Calculated properties

At the ωB97X-D3(BJ) level, the oxidative addition IrCl3(g) + HI(g) → IrHCl3I(g) shows a separation in the product of the iodine and hydrogen atoms whose bond was cleaved of 2.98 angstrom, a Mayer's bond order for the ruptured iodine-hydrogen bond in the reaction product of 0.00, a length of the newly formed Ir–I bond in the product of 2.62 angstrom, a product Mayer bond order for the newly created Ir–I bond of 0.60, a length of the newly formed Ir–H bond in the product of 1.52 angstrom and a product Mayer bond order for the newly created Ir–H bond of 0.95.